Simulation summary

Compound & Theory & Result \\
\hline
Pnma PtSi(100) on P4/mmm MnIr(110) & r2SCAN+rVV10 & interface separation energy 3.93 J/m²; smallest cross-interface atomic separation 2.23 angstrom; work function of PtSi minus that of MnIr 0.256 eV \\
RaF$_{2}$(111) [Fm$\bar{3}$m]/GaAs(111)A [F$\bar{4}$3m] heterojunction, coincidence cell 2 & r2SCAN+rVV10 with HSE06 band edges & VBM of RaF$_{2}$ relative to GaAs -4.61 eV; CBM of RaF$_{2}$ relative to GaAs 1.89 eV \\